Computed values

Calculations on NaVSi2O6 pyroxene with DFT-r2SCAN yield a density of 3.52 g cm⁻³, a formation energy with respect to competing phases of -35 meV atom⁻¹ and an E_coh of 6.04 eV per atom.
With r2SCAN+rVV10, we obtain for rock-salt MnTe in Fm-3m a density of 6.23 g cm⁻³ and an E_coh of 3.49 eV per atom. In experiments on MnTe (P63/mmc), the cohesive energy is 585 kJ/mol (heats of formation). In experiments on MnTe (α, NiAs type, P63/mmc), the density is 6.062 g/cm³ (298 K, X-ray unit cell volume).
Calculations on rhombohedral RbGdS2 in R-3m with DFT-PBE yield a density of 4.49 g cm⁻³, a formation energy with respect to competing phases of -175 meV atom⁻¹ and an E_coh of 4.51 eV per atom.
With DFT-r2SCAN, we obtain for tetragonal La2Mn2SiO7 in P-421m a density of 5.18 g cm⁻³, a formation energy with respect to competing phases of 47 meV atom⁻¹ and an E_coh of 6.23 eV per atom.